Calculations on CdSe (F-43m) (in tension along [100], other stresses relaxed) with r²SCAN (remark: past the first instability in r2SCAN) yield a length of the most stretched Cd–Se bond at 42.5% tensile strain of 2.903 Å, a length of the most stretched Cd–Se bond at 45% tensile strain of 2.926 Å, a length of the most stretched Cd–Se bond at 47.5% tensile strain of 2.944 Å, a length of the most stretched Cd–Se bond at 50% tensile strain of 2.961 Å and a length of the most stretched Cd–Se bond at 52.5% tensile strain of 2.965 Å.